{"formula": "4H-CSi", "case": "N incorporated on the C sublattice (NC), 4H polytype, hexagonal (h) C site, charge +1, no free-carrier scattering, 1e20 defects/cm³, averaged over directions", "xc": "r2SCAN + T-matrix and Boltzmann transport", "remark": "this method missed its lab check on dopants that give free carriers; the defect's scattering is probably a little low", "lattice thermal conductivity at 300 K with a boundary scattering length of 20 nm [W m-1 K-1]": 31.3, "lattice thermal conductivity at 300 K with a boundary scattering length of 100 nm [W m-1 K-1]": 89.8, "lattice thermal conductivity at 300 K with a boundary scattering length of 1000 nm [W m-1 K-1]": 223}